Calculated properties

cubic diamond (C), defect pair of N at a substitutional site and O at a substitutional site (NC–OC), defect charge -1, Cs point symmetry by r²SCAN => mean O–C distance (defect O to 2 C neighbours) 1.370 Å, mean N–C distance (defect N to 3 C neighbours) 1.446 Å, total spin magnetic moment 0 μ_B
cubic Y2O3 in Ia-3, N on O's site next to N on O's site, in its lowest form at each charge by r²SCAN (remark: not checked against measurements) => (3+/2+) thermodynamic transition level above the valence band edge 0.81 eV, linear pressure coefficient of ε(+3/+2) − E$_{VBM}$ -34 meV/GPa, pressure coefficient of the (+3/+2) transition level relative to the conduction band, as depth below the CBM 61 meV/GPa
4H-CSi in P6$_{3}$mc, No. 186, defect pair of a Cl-for-C substitution and a vanadium-for-Si substitution, 4H polytype, charge +3, spin 1/2, on the quasi-cubic site of C and the quasi-cubic site of Si, about Cs symmetry, nucleus: C with 4 Si at 1.85 to 1.89 Å, 3.96 Å from the atom with the most spin, mean of 2 alike by HSE => ¹³C Fermi contact term a 7.13 MHz, ¹³C anisotropic hyperfine parameter b (A∥ = a + 2b) 1.08 MHz, integrated spin magnetization in the atom's Voronoi volume 0.009 electrons, spin-up minus spin-down s occupation in the atom's PAW sphere 0.001 electrons, N$_{p}$↑ − N$_{p}$↓ in the atom's PAW sphere 0.004 electrons
perovskite (BaZrO$_{3}$)_8 cell with 1 O missing and Mg occupying 1 of the Zr positions, lowest-energy ordering found, stress-free Cm structure, pseudocubic setting with a ≤ b ≤ c, clamped single-domain response at 0 K by GGA-PBEsol (remark: the same calculation in r2SCAN+rVV10 missed its lab check; functionals disagree on whether it's polar; the cell is polar, so this may be a frozen ferroelectric's response) => directionally averaged static relative permittivity ε$_{r}$ 45.0, static relative permittivity along the a axis 41.7, static permittivity ε$_{b}$ 41.7, c-axis static dielectric constant 51.7